## BeCdSe2 (Pmn2_1)
BLYP results
electron band mass: 0.15 mₑ

## SrPb3S4 (Cmmm)
r²SCAN results
remark: doubtful
electron band mass: 0.19 mₑ

## CsLaLuF7 (Amm2)
TPSS results
electron band mass: 0.82 mₑ

## HgZnSe2 (Pmc2_1)
r²SCAN results
electron band mass: 0.05 mₑ

## Cs3RbAu2Sb2 (Pm)
PBEsol results
electron band mass: 0.50 mₑ

## BaBeAsH (P3m1)
r²SCAN results
electron band mass: 0.79 mₑ

## Na3H2At (I4/mmm)
r²SCAN results
electron band mass: 0.46 mₑ

## LiGa3As2Te2 (P-4m2)
HISS results
remark: doubtful
electron band mass: 0.19 mₑ